First-principles data

Calculations on the reaction 1/2 [RhCl(CO)2]2(g) + 1/6 SiH4(g) → Rh(s) + 1/6 SiCl2(g) + 2 CO(g) + 2/3 HCl(g) with rev-vdW-DF2 (remark: this method missed its lab check, putting depositions too far uphill) yield an E_elec(products) − E_elec(reactants) of 1.63 eV, a reaction Gibbs energy at 200 °C with all gaseous species at partial pressures of 1 bar of 0.05 eV, a reaction Gibbs energy at 300 °C with all gaseous species at partial pressures of 1 bar of -0.25 eV and a reaction Gibbs energy at 400 °C with all gaseous species at partial pressures of 1 bar of -0.55 eV.
Measurements on Ni (Fm-3m) find a work function of 5.03 eV (Richardson value with A = 1380 A/cm2K2, thermionic emission). With DFT-PBEsol, we obtain for a (553)-oriented surface of Ni [#225] (unreconstructed, vicinal to (111)) (remark: not checked against measurements) an electron work function of 4.95 eV.
With HSE06 on r²SCAN geometries, we obtain for a Ga atom (bonded to 5 O at 1.88 to 2.04 Å) in amorphous mixed oxide of indium, gallium and zinc in the atomic proportions 2:3:1 (defect-free, quenched sample 5) (remark: such values missed their lab check; a learned potential made the glass) a ⁷¹Ga quadrupole coupling C_Q (eQV_zz/h) of 24.7 MHz.
With CCSD(T) with a fixed core hole on r²SCAN+rVV10 geometries, we obtain for a C atom (bonded to 3 H and Al) of gaseous methylaluminium (AlMe) (isolated molecule) (remark: its lab check passed, but lacked some of these elements) a ΔEB(C 1s) relative to C bound to 4 H in CH4(g) of -1.53 eV.
Calculations on the product complex of the gas-phase ligand exchange Ir(hfac)(CO)2 + Zn(C2H5)2 → Ir(C2H5)(CO)2 + Zn(C2H5)(hfac) (singlet; hfac: hexafluoroacetylacetonate) with ωB97X-D3(BJ) yield a zinc–oxygen distance for the bond that the reaction forms of 2.04 Å and a Mayer bond order (MBO) of the Zn–O bond created during the reaction of 0.36.
Calculations on Sc on Ge's site in rutile GeO2 [P42/mnm] (charge 0, spin 1/2, about Cs symmetry, nucleus: Sc with 6 O at 1.96 to 2.16 Å, part of the defect, 2.16 Å from the atom with the most spin) with hybrid DFT (HSE06) (remark: transition-metal guests' couplings missed their lab check) yield an isotropic ⁴⁵Sc hyperfine coupling constant A_iso of -11.4 MHz and an axial ⁴⁵Sc HFC parameter b (A∥ = A_iso + 2b) of 0.30 MHz.
Calculations on the clean RuO2(110) surface with an adsorbed Fe_5 cluster (lowest form found, unreacted with the surface) with r²SCAN+rVV10 (remark: this method missed its lab check; rests on an intact structure that is metastable against reacting with the surface; the slab's magnetism may be an artefact) yield an energy released per atom when isolated adatoms aggregate into the cluster (positive if exothermic) of 0.26 eV, a reaction energy for cluster(N) → cluster(N−1) + isolated adatom, all adsorbed of 0.48 eV, an E/atom above the bulk metal of 0.47 eV, an Eb = (E_slab + n E_atom − E_cluster/slab)/n of 4.42 eV and an energy to split into supported clusters of 3 and 2 atoms of 0.65 eV.
With TASK on r²SCAN geometries, we obtain for CdTe:In (F-43m, N_In = 4.5×10²⁰ cm⁻³, 3.12% of Cd sites) (periodic array of neutral dopants, at the undoped r2SCAN+rVV10 lattice, no spin-orbit coupling) (remark: not checked against measurements; its carriers are neither clearly free nor bound) a doping-induced valence band edge shift (aligned at the host cores) of -0.011 eV, a retained spectral weight at the valence band maximum (VBM) of 100 %, a percentage contribution of indium to the valence band maximum (VBM) of 0.2 % and a VB edge exchange splitting (minority spin minus majority spin) of 0.011 eV.